Simulation summary

| Formula | System | Method | Remark | Result |
|---|---|---|---|---|
| P3̅m1 HfS$_2$ with Ta at 1.7×10²¹ cm⁻³ on 11.1% of Hf sites | bulk layered crystal, periodic array of neutral dopants, at the undoped r2SCAN+rVV10 lattice | r2SCAN on r2SCAN+rVV10 geometries | the same calculation in HSE06 missed its lab check | spin–orbit coupling (SOC) correction to the optical mass for rigid-band filling of the pure host to the same electron density 0.0 % |
| anatase-phase TiO$_2$ (space group I41/amd) with 1.56% of the O atoms replaced by F (9.1×10²⁰ cm⁻³) | periodic array of neutral dopants, at the undoped r2SCAN lattice | DFT (r2SCAN) | the same calculation in HSE06 missed its lab check | spin–orbit coupling (SOC) correction to the optical mass for rigid-band filling of the pure host to the same electron density 0.0 % |
| heavily silicon-doped AlP (F-43m, 1.5×10²¹ dopant atoms/cm³ on 6.25% of the aluminum sites) | periodic array of neutral dopants, at the undoped r2SCAN lattice | DFT (r2SCAN) | the same calculation in HSE06 missed its lab check | spin–orbit coupling (SOC) correction to the optical mass for rigid-band filling of the pure host to the same electron density 0.0 % |
| heavily beryllium-doped SiGe (F-43m, 1.5×10²¹ dopant atoms/cm³ on 6.25% of the silicon sites) | ordered alloy, periodic array of neutral dopants, at the undoped r2SCAN lattice | DFT (r2SCAN) | the same calculation in HSE06 missed its lab check | change in conductivity effective mass on including SOC (pristine host, rigid-band model, same hole density) 3 % |
| MgZnO$_2$, Pmc2₁ phase, with 6.25% of Mg replaced by In (1.3 × 10^21 cm^-3) | ordered alloy, periodic array of neutral dopants, at the undoped r2SCAN lattice | DFT (r2SCAN) | the same calculation in HSE06 missed its lab check | spin–orbit coupling (SOC) correction to the optical mass for rigid-band filling of the pure host to the same electron density 0.0 % |
| Cd-substituted InAlP$_2$ (P-4m2, 12.5% of the Al sublattice, dopant concentration 1.4×10²¹ cm⁻³) | ordered alloy, periodic array of neutral dopants, at the undoped r2SCAN lattice | DFT (r2SCAN) | the same calculation in HSE06 missed its lab check | change in conductivity effective mass on including SOC (pristine host, rigid-band model, same hole density) 4 % |
| rutile GeO$_2$ (P42/mnm) doped with W on 4.17% of the Ge sites (1.5×10²¹ cm⁻³) | periodic array of neutral dopants, at the undoped r2SCAN lattice, site symmetry mmm | DFT (r2SCAN) | the same calculation in HSE06 missed its lab check; another form is close in energy, and other methods may prefer it; dopant states pin the Fermi level, so the carrier count is an estimate | spin–orbit coupling (SOC) correction to the optical mass for rigid-band filling of the pure host to the same electron density 0.0 % |
| HfS$_2$ (P-3m1) with Br replacing 1.04% of the S atoms, i.e. 3.1×10²⁰ Br atoms per cm³ | bulk layered crystal, periodic array of neutral dopants, at the undoped r2SCAN+rVV10 lattice | r2SCAN on r2SCAN+rVV10 geometries | the same calculation in HSE06 missed its lab check | spin–orbit coupling (SOC) correction to the optical mass for rigid-band filling of the pure host to the same electron density 0.0 % |